DFT results

Calculations on C₃H₁₂AlN in R3m, rhombohedral (at 1 GPa) with r2SCAN+D3(BJ) (remark: doubtful: two programs disagree under rVV10) yield a directional harmonic mean hole mass ⟨1/m_h*⟩⁻¹ of 3.240 m_0.